* diamond cubic Si (Fd-3m), C on Si's site next to Te on Si's site, charge +1, spin 1/2, about C3v symmetry, nucleus: Si with 4 Si at 2.36 Å, 9.24 Å from the atom with the most spin, mean of 3 alike: DFT-HSE06 (remark: sensitive to the k-mesh; the isotropic part lacks core polarization) weakest principal silicon-29 hyperfine coupling -4.20 MHz, middle principal silicon-29 HFC value by magnitude -4.39 MHz, largest-magnitude principal value of the ²⁹Si hyperfine tensor -5.08 MHz